rhombohedral AlNi2Ti2Sb (R3m, rhombohedral), +0.8% isotropic strain within the (0001) plane / PBEsol / εzz (z normal to the (0001) plane) -0.548 %